Simulation summary

rhombohedral Ba2Pd6SiZn (R-3m, rhombohedral) was studied in r2SCAN meta-GGA, where its distance between the nearest palladium and silicon atoms equals 2.42 Å, its distance between the nearest palladium and zinc atoms equals 2.49 Å and its distance between the nearest barium and palladium atoms equals 3.18 Å.
monoclinic AuBi2Rb (P2/m, monoclinic) was studied in r2SCAN+rVV10, where its distance between the nearest gold and bismuth atoms equals 2.81 Å and its distance between the nearest rubidium and gold atoms equals 3.37 Å.
TiRh4Zn3 (P4/mmm) was studied in r2SCAN meta-GGA, where its 450 nm reflectance equals 57 %, its 550 nm reflectance equals 54 %, its 633 nm reflectance equals 53 % and its 650 nm reflectance equals 53 %.
Within r2SCAN meta-GGA, tetragonal HfNbPd (P4/nmm, tetragonal) is found to have a shear elastic modulus of 53.6 GPa, a modulus of elasticity in tension of 144 GPa, a Poisson's ratio of 0.34, a volumetric mass density of 11.6 g cm⁻³, a bulk modulus −V(∂P/∂V) of 154 GPa and an elastic anisotropy index Aᵁ of 0.41.
rhombohedral Ni3S3SeV (R3m, rhombohedral) was studied in r2SCAN+SOC, where its MCA constant equals 0.49 MJ/m³, its E_MAE equals 0.15 meV per magnetic atom, its μ₀H_a equals 5.3 T, its κ (magnetic hardness) equals 3.37, its BH_max limit equals 11 kJ/m³ and its spin magnetization equals 0.23 T.
monoclinic BiClS2Sn (C2/m, monoclinic) was studied in r2SCAN+rVV10, where its electron density-of-states effective mass equals 0.78 m_0, its CB effective density of states at room temperature equals 1.7e+19 cm^-3, its energy difference between the first and second conduction bands equals 0.03 eV, its effective mass (holes) equals 0.44 m_0, its hole density-of-states effective mass equals 0.70 m_0 and its VB effective density of states at room temperature equals 1.5e+19 cm^-3.
Within r2SCAN+rVV10, cubic Cl6NpRb2 (Fm-3m, cubic) is found to have an electron band mass of 6.30 m_0.
Fe6Pd12N (R-3m) was studied in r2SCAN meta-GGA, where its distance between the nearest iron and nitrogen atoms equals 2.04 Å and its distance between the nearest iron and palladium atoms equals 2.62 Å.
orthorhombic Ge2IrSc3Y3 (Amm2, orthorhombic) was studied in r2SCAN meta-GGA, where its K_0 equals 85 GPa.
C13H16AuCl3N2 (P-1) was studied in r2SCAN+rVV10, where its number of electrons in occupied 2p states per C atom equals 2.9, its centre of gravity of the occupied C 2p states with respect to the top of the valence band equals -4.78 eV, its number of electrons in occupied 3p states per Cl atom equals 5.3 and its centre of gravity of the occupied Cl 3p states with respect to the top of the valence band equals -2.65 eV.
FrLiMgS2 (I-4m2) was studied in r2SCAN+rVV10, where its number of electrons in occupied 3p states per S atom equals 5.4 and its centre of gravity of the occupied S 3p states with respect to the top of the valence band equals -1.05 eV.
monoclinic H5ScSr (C2/c, monoclinic) was studied in r2SCAN meta-GGA, where its energy spacing of the two uppermost valence bands equals 1.06 eV.
NiPO4 (P21/c) was studied in r2SCAN+U, where its effective mass of electrons at an angle of 11° to the normal of the (100) plane equals 7.2 m_0, its electron effective mass at 11° from the c axis equals 8.7 m_0 and its effective mass of electrons along the crystallographic b axis equals 20 m_0.
monoclinic Ge2S3SnY6 (C2/m, monoclinic) was studied in r2SCAN meta-GGA, where its density of states at the Fermi energy equals 0.22 per eV per atom.
Within r2SCAN meta-GGA, tetragonal As3La2PPt4 (P-4m2, tetragonal) is found to have a La-site V_zz of -4.67 ×10²¹ V/m², an EFG asymmetry parameter η at the La site of 0.05, a size of the La NMR quadrupolar coupling C_Q of 23.3 MHz, a max. NQR freq. (La) of 4.98 MHz, a P-site V_zz of -2.57 ×10²¹ V/m² and an EFG asymmetry parameter η at the P site of 0.00.
monoclinic InSe3Si (C2/m, monoclinic) was studied in r2SCAN+rVV10, where its K_0 equals 26 GPa.